Computed values

r2SCAN run on amorphous InGaZnO4 of low density (5.24 g/cm³), O atom (bonded to 3 Ga; 2.84 Å from the defect) at interstitial H (charge -1; as H on metal; nearest metals Ga at 1.6 Å, Zn at 1.7 Å, In at 3.3 Å, Ga at 3.4 Å and In at 3.4 Å) (remark: not checked against measurements; a learned potential made the glass; usually not the lowest form at this charge; without the cell's charged background, about 0.2 eV higher per unit of positive charge; with the core hole its sign may differ) finished: initial-state O 1s core-level binding energy shift relative to the O average in the defect-free film = 0.45 eV, initial-state oxygen 1s core-electron binding energy minus that of the same atom without the defect = -0.18 eV